crystal, symmetry, system, functional, HSE06 conduction-band effective mass in the light-mass direction [m0], effective mass m* of electrons along the axis of largest mass from the HSE06 hybrid functional [m0], assured electron density-of-states effective mass (HSE06) [m0], n-type Fermi surface complexity factor Nv*K* from HSE06, assured electron complexity factor (HSE06), minimum same-k energy spacing from the lowest conduction band to the next near the conduction band minimum in HSE06 [eV]
ordered Ba3Sb0.5P1.5, I-42d, carriers: electrons, HSE06, 0.31, 0.84, 0.44, 0.8, 0.8, 0.34